First-principles data

tetragonal Ag₈Ir₈O₂₇ (P4̄m2, no. 115), neutral vacant O site (VO), oxygen-rich environment by DFT (r2SCAN) => formation energy 0.31 eV
wurtzite-derived BeSiN₂, neutral vacant N site (VN), nitrogen-rich environment by DFT (r2SCAN) => formation energy 6.34 eV
monoclinic Y₉Co₈Al₇ (Pm, no. 6), neutral vacant Y site (VY), yttrium-rich environment by DFT (r2SCAN) => formation energy 1.19 eV
tetragonal Ca₃PbSe₄ (I4/mmm, no. 139), neutral vacant Se site (VSe), selenium-rich environment by r2SCAN+rVV10 => formation energy 4.06 eV